Calculated properties

Br3 Cu2 Rb1 (No. 63), neutral missing copper atom (v<sub>Cu</sub>), 24-site supercell by r²SCAN+D3(BJ) -> net spin magnetisation per cell 1 Bohr magnetons, highest spin magnetic moment among all atomic sites 0.146 Bohr magnetons